Simulation summary

| formula | space group | functional | result |
|---|---|---|---|
| ScZrFeGe2 | #12 | PBEsol | density of states within about 0.2 eV of the Fermi level 0.717 states/eV per atom; shear modulus (Hill average) 78.59 GPa; Young's modulus (Hill average) 198.4 GPa; Poisson's ratio (Hill average) 0.263; longitudinal speed of sound in a polycrystal 5.987 km/s; transverse speed of sound in a polycrystal 3.397 km/s |
| NbRh | P2/m | SCAN | density of states within about 0.2 eV of the Fermi level 0.956 states/eV per atom |